DFT results

1. Be2CdZnSe4 (space group Cm): r2SCAN volume per atom 21.1 Å³ per atom
2. InGaSbAs (space group P3m1): PET-MAD-S 1.6 (machine-learned potential) volume per atom 28.8 Å³ per atom
3. GeSi₃ (space group R3̄): PET-MAD-S 1.6 (machine-learned potential) volume per atom 19.0 Å³ per atom
4. SnSiGeO₆ (space group P1): PBEsol volume per atom 14.4 Å³ per atom